DFT results

According to DFT-PBEsol, the (100) surface of SrAg2Al2 (space group I4/mmm) (6.5 Å film) has a work function of 3.46 eV. At the PBEsol+SOC level, the (100) surface of TbAgTe2 (space group P-421m) (3.5 Å film) (remark: not the ground state) shows a work function of 4.95 eV. According to DFT-r2SCAN, the CuPd2Mg (110) surface (space group Fm-3m) (10.7 Å thick film) has a work function of 4.29 eV. At the DFT-r2SCAN level, the (110) surface of Cs2Pt3Te4 (space group Fmmm) (9.0 Å film) shows a work function of 4.18 eV.